Simulation summary

When the (10-12) surface of YAuGe in P63mc (ending in half a plane of Au over Ge) is calculated with DFT-r2SCAN, the work function φ is 4.3 eV.

When a ZrPt3Al2(10-10) slab in P63/mmc, no. 194 (outermost layer PtAl, subsurface ZrPt) is calculated with DFT-r2SCAN, the work function φ is 4.6 eV.

Experiment gives CrSi2 (P6222) a work function of 3.7 eV. We ran DFT-r2SCAN on the (10-11) surface of C40 CrSi2 in P6222 (ending in half a plane of Si over Si) and found that its work function φ is 4.7 eV.

When a Zr5Sn3Si(0001) slab in P63/mcm, no. 193 (outermost layer ZrSi (out of Zr2Si), subsurface Zr3Sn3) is calculated with DFT-r2SCAN, the work function φ is 3.6 eV.

When a W5Mo(021) slab in Cmmm, no. 65 (outermost layer Mo, subsurface W) is calculated with DFT-r2SCAN, the work function φ is 3.8 eV.

When a ZrOsGe(10-10) slab in P-62m, no. 189 (outermost layer Zr, subsurface Ge) is calculated with DFT-r2SCAN, the work function φ is 4.0 eV.

We ran DFT-r2SCAN on the (001) surface of Cu2SnS3 in Cc (ending in 2 Cu over Sn) and found that its work function φ is 4.5 eV.

When a Ca2Ni3CuSi2(10-10) slab in P3m1, no. 156 (outermost layer a half layer of CaNiCu, subsurface CaNi2) is calculated with DFT-r2SCAN, the work function φ is 3.4 eV.

When a BaAu5(11-21) slab in P6/mmm, no. 191 (outermost layer a half layer of Au, subsurface BaAu4) is calculated with DFT-r2SCAN, the work function φ is 3.8 eV.

We ran DFT-r2SCAN on a Sr2Mg3Cu2(001) slab in C2/m, no. 12 (outermost layer Cu, subsurface Sr) and found that its work function φ is 2.6 eV.

When the (110) surface of TaW in P4/nmm (ending in TaW over TaW) is calculated with DFT-r2SCAN, the work function φ is 4.8 eV.

We ran r2SCAN+rVV10 on a ZnSnSbAs(0001) slab in R3m, no. 160 (outermost layer Zn, subsurface As) and found that its work function φ is 3.3 eV.

We ran DFT-r2SCAN on the (11-21) surface of YbPdSn in P-62m (ending in 0.5 Pd (out of PdSn) over 2 Pd) and found that its work function φ is 3.6 eV.

We ran DFT-r2SCAN on a Zr4CN3(210) slab in Pm-3m, no. 221 (outermost layer ZrN (out of Zr2CN), subsurface Zr2N2) and found that its work function φ is 2.3 eV.

We ran DFT-r2SCAN on an YNi2B2(11-1) slab in C2/c, no. 15 (outermost layer Y, subsurface Ni) and found that its work function φ is 2.7 eV.

When a NaCl-type LaSb(110) slab (outermost layer LaSb, subsurface LaSb) is calculated with r2SCAN+rVV10, the work function φ is 3.6 eV.

When a TaRuPd2(100) slab in P4/mmm, no. 123 (outermost layer RuPd, subsurface TaPd) is calculated with DFT-r2SCAN, the work function φ is 4.5 eV.

We ran DFT-r2SCAN on the (100) surface of WMnB in Pnma (ending in B over Mn) and found that its work function φ is 4.9 eV.

When a SrPd5(0001) slab in P6/mmm, no. 191 (outermost layer 3 Pd, subsurface SrPd2) is calculated with DFT-r2SCAN, the work function φ is 5.0 eV.

We ran DFT-r2SCAN on an YMgAg(11-21) slab in P-62m, no. 189 (outermost layer a half layer of MgAg, subsurface 2 Ag) and found that its work function φ is 3.5 eV.

We ran DFT-r2SCAN on the (101) surface of Nb2MoRh in P4/mmm (ending in Nb over Rh) and found that its work function φ is 4.0 eV.

Experiment gives Fe2B (I4/mcm) a work function of 3.3 eV. When a Fe2B(001) slab in Fddd, no. 70 (outermost layer Fe, subsurface 2 B) is calculated with DFT-r2SCAN, the work function φ is 3.9 eV.

We ran DFT-r2SCAN on a Cr3RhN(110) slab in Pm-3m, no. 221 (outermost layer 2 Cr, subsurface CrRhN) and found that its work function φ is 4.2 eV.

When an AgCu3F9(010) slab in P21/m, no. 11 (outermost layer AgF3, subsurface 3 F) is calculated with DFT-r2SCAN, the work function φ is 7.9 eV.